Simulation summary

DFT-HSE06 gives ordered LiTaSe0.5S1.5 (P3m1, no. 156) (uniaxial strain ε = +1.5% along [1-100]) a computed E_g (direct) of 1.648 eV.
DFT-r2SCAN predicts that AlCdAuTe3 (Cm, no. 8) has a crystal density of 6.262 g/cm3, a mean nearest-neighbour distance of 2.674 Å, a unit-cell parameter a of 14.79 Å, a unit-cell parameter b of 4.480 Å, a lattice constant c of 6.379 Å and a lattice angle β of the conventional cell of 115.5 deg.
WC predicts that Ir3W2Nb (P4/mmm, no. 123) has a computed bandgap energy of 0.00 eV.
DFT-HSE06 gives MoSiB4 (P6/mmm) (on the lattice of MoAlB4) a computed bandgap energy of 0.00 eV.
WC gives ZnAgAu2 (P4/mmm, no. 123) an E_form of -0.16 eV/atom.
DFT-r2SCAN predicts that KLiBe2P2 (P-3m1) has a m_h* (harmonic average over directions) of 0.437 m_e.
DFT-HSE06 gives ordered Hg0.5Cd0.5Se0.5Te0.25S0.25 (P1, no. 1) a computed bandgap energy of 0.72 eV.
rev-vdW-DF2 gives V3CuAg (Cmcm) an electronic DOS in a window of about ±0.4 eV centered on the Fermi energy of 0.846 states/eV per atom.
PET-MAD-S 1.6 (machine-learned potential) gives AgKPo (P4/nmm, no. 129) an E_form of -0.63 eV/atom.
optB88-vdW predicts that ZnPd3In2 (P4/mmm, no. 123) (keeping the Mg2Pd3Zn lattice) has an electronic DOS in a window of about ±0.2 eV centered on the Fermi energy of 0.393 states/eV per atom.
DFT (LDA) predicts that zincblende CdSe (F-43m, no. 216) (under uniaxial strain of +3% in the [110] direction, other dimensions fixed) (remark: without LO-TO splitting) has an ω_max(Γ) of 170 cm-1. In experiments on unstrained CdSe (zincblende, F-43m), the zone-centre TO phonon is 169 cm⁻¹ (300 K).
PET-OMAD-S (machine-learned potential) predicts that Cu2SiSeS3 (P1, no. 1) has a bulk elastic modulus of 46 GPa.
LAK predicts that Hf3ZrC2N2 (Cmmm) has an electronic DOS in a window of about ±0.2 eV centered on the Fermi energy of 0.214 states/eV per atom.
DFT-r2SCAN gives RbK5P2 (P3m1) a computed bandgap energy of 0.54 eV.
r2SCAN-L predicts that LaPdSi (P-6m2) (-2.4% uniaxial strain along [1-100]) has an electronic DOS in a window of about ±0.2 eV centered on the Fermi energy of 0.724 states/eV per atom, an average v_F of 3.887 10⁵ m/s, a strain-induced change in total energy of 3.011 meV atom⁻¹ and a σ_uniaxial (tensile > 0) of -1.957 GPa.
DFT-PBEsol gives Be4AgLiNa2Sb4 (C2/m, no. 12) a m_h* (harmonic average over directions) of 0.377 m_e, a G_H of 22.00 GPa, a Young's modulus E in the Hill approximation of 55.80 GPa, a highest zone-center phonon frequency of the computed cell of 496.4 cm-1, a Poisson's ratio (Voigt–Reuss–Hill average) of 0.268 and a polycrystalline longitudinal sound velocity of 3.823 km s⁻¹.
r2SCAN+SOC gives Ca4PBiBr2 (P2/m, no. 10) a m_h* (harmonic average over directions) of 0.418 m_e.
DFT-HSE06 gives Li6SrF8 (R-3, no. 148) a computed bandgap energy of 9.81 eV.
DFT-PBEsol predicts that HgZn3Te4 (P-43m) (remark: doubtful: two programs disagree under PBEsol) has an orientationally averaged electronic relative permittivity ε_r,∞ of 10.63 and a n_∞ (orientational average) of 3.261.
r2SCAN+D3(BJ) gives ScLuSe2BrCl (Pmm2, no. 25) an atomic volume of 27.0 Å3/atom.
DFT-PBEsol predicts that ordered In0.5Ga0.5P0.25Sb0.75 (P3m1, no. 156) (uniaxial strain ε = +0.8% along [0001]) has an atomic volume of 29.4 Å3/atom.
DFT-PBEsol predicts that ScCa2Se3 (C2/m, no. 12) has an electronic DOS in a window of about ±0.4 eV centered on the Fermi energy of 0.395 states/eV per atom.
HISS gives Ag2CaP (Cm, no. 8) a computed bandgap energy of 0.00 eV.
DFT-HSE06 gives Ga2AgTi (P4/mmm, no. 123) a computed bandgap energy of 0.00 eV.
GFN1-xTB (tight binding) predicts that ordered GaP0.6As0.2Sb0.2 (R3m, no. 160) (remark: without LO-TO splitting) has an ω_max(Γ) of 341 cm-1.
DFT-PBEsol gives Ba4PI4Br (C2/m, no. 12) (under biaxial strain of +1.6% in the (100) plane) a strain-induced change in total energy of 2.734 meV atom⁻¹ and a mean in-plane normal stress in the tension-positive convention of 0.585 GPa.
optPBE-vdW predicts that Ti5In3 (Cmmm) has an electronic DOS in a window of about ±0.2 eV centered on the Fermi energy of 1.295 states/eV per atom.
DFT-PBEsol gives Cu5Ge (R32, no. 155) a lowest zone-center optical phonon frequency (negative if imaginary) of 108.4 cm-1, a phonon-induced electrical resistivity parallel to the basal plane at 300 K of 8.936 micro-ohm cm, a phonon resistivity ρ_ph parallel to c at T = 300 K of 8.126 micro-ohm cm, an electron-phonon interaction constant lambda of 0.297 and an electron mean free path (EMFP) at 300 K of 13.41 nm.
DFT-r2SCAN predicts that B3 BeTe (shear strain of +1.5% between the [110] and [001] directions) has a lowest zone-center optical phonon frequency (negative if imaginary) of 450.9 cm-1.
DFT-r2SCAN gives ordered AlP0.4As0.6 (I-4m2, no. 119) (under biaxial strain of +1% in the (110) plane) a unit-cell parameter a of 3.961 Å, a lattice constant c of 28.23 Å, a crystal density of 3.162 g/cm3, a mean nearest-neighbour distance of 2.427 Å, a d_min(Al–first shell) of 2.399 Å and a longest center-to-vertex distance in the Al coordination polyhedron of 2.455 Å.
DFT (LDA) predicts that IrRu2Si3 (P4/mmm, no. 123) has an electronic DOS in a window of about ±0.2 eV centered on the Fermi energy of 0.534 states/eV per atom.
DFT-HSE06 gives AlZrSe (P4/nmm, no. 129) (keeping the ZrGaSe lattice) an electronic DOS in a window of about ±0.2 eV centered on the Fermi energy of 0.316 states/eV per atom.